compound	space group	theory	result
hexagonal YbCu5	-	DFT (r2SCAN)	average QTAIM atomic volume of Yb 15.8 Å3; average QTAIM atomic volume of Cu 14.2 Å3
ScMg2Sn	P4/mmm	DFT (r2SCAN)	average QTAIM atomic volume of Sc 14.6 Å3; average QTAIM atomic volume of Mg 12.9 Å3; average QTAIM atomic volume of Sn 46.4 Å3
monoclinic La3Sc2Se7	C2/m	r2SCAN+rVV10	average QTAIM atomic volume of La 21.8 Å3; average QTAIM atomic volume of Sc 11.3 Å3; average QTAIM atomic volume of Se 32.4 Å3
monoclinic ScGeTe3	P21/m	r2SCAN+rVV10	average QTAIM atomic volume of Sc 11.8 Å3; average QTAIM atomic volume of Ge 19.2 Å3; average QTAIM atomic volume of Te 38.3 Å3
YCu2Ga3	P6/mmm	DFT (r2SCAN)	average QTAIM atomic volume of Y 16.2 Å3; average QTAIM atomic volume of Cu 14.6 Å3; average QTAIM atomic volume of Ga 17.1 Å3
hexagonal BaPd3Sn2	P6mm	DFT (r2SCAN)	average QTAIM atomic volume of Ba 26.7 Å3; average QTAIM atomic volume of Pd 21.8 Å3; average QTAIM atomic volume of Sn 21.7 Å3
monoclinic barium lanthanum indate	P21/c	DFT (r2SCAN)	average QTAIM atomic volume of Ba 24.6 Å3; average QTAIM atomic volume of La 19.1 Å3; average QTAIM atomic volume of In 11.3 Å3; average QTAIM atomic volume of O 14.8 Å3
triclinic NiRh6Ir2	P-1	DFT (r2SCAN)	average QTAIM atomic volume of Ni 10.2 Å3; average QTAIM atomic volume of Rh 13.6 Å3; average QTAIM atomic volume of Ir 15.3 Å3
NiPt3Al2	Cmmm	DFT (r2SCAN)	average QTAIM atomic volume of Ni 10.8 Å3; average QTAIM atomic volume of Pt 20.6 Å3; average QTAIM atomic volume of Al 5.0 Å3
orthorhombic mercuric sulfate	Pmn21	DFT (r2SCAN)	average QTAIM atomic volume of Hg 17.9 Å3; average QTAIM atomic volume of S 3.5 Å3; average QTAIM atomic volume of O 13.9 Å3
orthorhombic YIrSi	Pnma	DFT (r2SCAN)	average QTAIM atomic volume of Y 14.2 Å3; average QTAIM atomic volume of Ir 24.4 Å3; average QTAIM atomic volume of Si 15.2 Å3
Ca4AgIn12	Im-3m	DFT (r2SCAN)	average QTAIM atomic volume of Ca 15.3 Å3; average QTAIM atomic volume of Ag 23.4 Å3; average QTAIM atomic volume of In 29.4 Å3
tetragonal CeAgSb2	P4/nmm	r2SCAN+rVV10	average QTAIM atomic volume of Ce 21.8 Å3; average QTAIM atomic volume of Ag 20.1 Å3; average QTAIM atomic volume of Sb 30.2 Å3
monoclinic C2H8INS	P21/c	r2SCAN+rVV10	average QTAIM atomic volume of C 8.6 Å3; average QTAIM atomic volume of H 5.1 Å3; average QTAIM atomic volume of N 12.5 Å3; average QTAIM atomic volume of S 29.2 Å3; average QTAIM atomic volume of I 53.4 Å3
monoclinic Ge(NH2)2F2	C2/m	r2SCAN+rVV10	average QTAIM atomic volume of Ge 6.5 Å3; average QTAIM atomic volume of N 13.3 Å3; average QTAIM atomic volume of H 2.8 Å3; average QTAIM atomic volume of F 13.8 Å3
triclinic HgGa2Te3S	P1	r2SCAN+rVV10	average QTAIM atomic volume of Hg 27.8 Å3; average QTAIM atomic volume of Ga 16.7 Å3; average QTAIM atomic volume of Te 38.6 Å3; average QTAIM atomic volume of S 29.8 Å3